{"compound": "Y11Ni4In9", "space_group": "Cmmm", "method": "r2SCAN", "⟨q_Bader⟩(Y) [e]": 1.48, "⟨q_Bader⟩(Ni) [e]": -1.43, "⟨q_Bader⟩(In) [e]": -1.18}
{"compound": "CaRu₂As₂", "space_group": "I4/mmm, #139", "method": "r2SCAN", "⟨q_Bader⟩(Ca) [e]": 1.44, "⟨q_Bader⟩(Ru) [e]": -0.33, "⟨q_Bader⟩(As) [e]": -0.39}
{"compound": "L10-ordered MnIr", "method": "r2SCAN", "⟨q_Bader⟩(Mn) [e]": 0.85, "⟨q_Bader⟩(Ir) [e]": -0.85}
{"compound": "CeZnSbN", "space_group": "P4/nmm, #129", "method": "r2SCAN", "⟨q_Bader⟩(Ce) [e]": 1.94, "⟨q_Bader⟩(Zn) [e]": 0.32, "⟨q_Bader⟩(Sb) [e]": -0.80, "⟨q_Bader⟩(N) [e]": -1.46}
{"compound": "Sr₈Fe₂Ru₂O₁₃", "space_group": "C2/m, #12", "method": "r2SCAN+U", "⟨q_Bader⟩(Sr) [e]": 1.56, "⟨q_Bader⟩(Fe) [e]": 1.75, "⟨q_Bader⟩(Ru) [e]": 0.86, "⟨q_Bader⟩(O) [e]": -1.36}
{"compound": "V₁₂WSn₃", "space_group": "Pmmm, #47", "method": "r2SCAN", "⟨q_Bader⟩(V) [e]": 0.44, "⟨q_Bader⟩(W) [e]": -1.60, "⟨q_Bader⟩(Sn) [e]": -1.22}
{"compound": "Bi₄CdS₇", "space_group": "Cm, #8", "method": "r2SCAN+rVV10", "⟨q_Bader⟩(Bi) [e]": 1.37, "⟨q_Bader⟩(Cd) [e]": 1.00, "⟨q_Bader⟩(S) [e]": -0.93}
{"compound": "Pd₆PtBi", "space_group": "P4/mmm, #123", "method": "r2SCAN", "⟨q_Bader⟩(Pd) [e]": -0.08, "⟨q_Bader⟩(Pt) [e]": -0.28, "⟨q_Bader⟩(Bi) [e]": 0.74}
{"compound": "orthorhombic CsCaI₃", "method": "r2SCAN+rVV10", "⟨q_Bader⟩(Cs) [e]": 0.84, "⟨q_Bader⟩(Ca) [e]": 1.53, "⟨q_Bader⟩(I) [e]": -0.79}
{"compound": "WRh₄Pt₄", "space_group": "I4/mmm, #139", "method": "r2SCAN", "⟨q_Bader⟩(W) [e]": 1.42, "⟨q_Bader⟩(Rh) [e]": 0.03, "⟨q_Bader⟩(Pt) [e]": -0.38}
{"compound": "Sr₂GaRhO₅", "space_group": "Cmc2₁, #36", "method": "r2SCAN", "⟨q_Bader⟩(Sr) [e]": 1.58, "⟨q_Bader⟩(Ga) [e]": 1.90, "⟨q_Bader⟩(Rh) [e]": 1.24, "⟨q_Bader⟩(O) [e]": -1.26}
{"compound": "Pd₈Ge₂P", "space_group": "C2/m, #12", "method": "r2SCAN", "⟨q_Bader⟩(Pd) [e]": -0.13, "⟨q_Bader⟩(Ge) [e]": 0.49, "⟨q_Bader⟩(P) [e]": 0.05}
{"compound": "La3Mg3Ir2Au", "space_group": "P-62m", "method": "r2SCAN", "⟨q_Bader⟩(La) [e]": 1.32, "⟨q_Bader⟩(Mg) [e]": 1.38, "⟨q_Bader⟩(Ir) [e]": -2.51, "⟨q_Bader⟩(Au) [e]": -3.08}
{"compound": "Sr₅Fe₃W₂O₁₅", "space_group": "I4/m, #87", "method": "r2SCAN+U", "⟨q_Bader⟩(Sr) [e]": 1.64, "⟨q_Bader⟩(Fe) [e]": 1.81, "⟨q_Bader⟩(W) [e]": 3.15, "⟨q_Bader⟩(O) [e]": -1.33}
{"compound": "Pr2MgPtO6", "space_group": "P21/c", "method": "r2SCAN", "⟨q_Bader⟩(Pr) [e]": 2.22, "⟨q_Bader⟩(Mg) [e]": 1.76, "⟨q_Bader⟩(Pt) [e]": 1.54, "⟨q_Bader⟩(O) [e]": -1.29}
{"compound": "TlMn(SeO₄)₂", "space_group": "C2/m, #12", "method": "r2SCAN", "⟨q_Bader⟩(Tl) [e]": 0.89, "⟨q_Bader⟩(Mn) [e]": 1.93, "⟨q_Bader⟩(Se) [e]": 2.96, "⟨q_Bader⟩(O) [e]": -1.09}